Compound; Space group; System; Theory; Volume [Å³ per atom]
LaYTa2O8; P2; +2% biaxial strain in the (010) plane; GGA-PBEsol; 13.1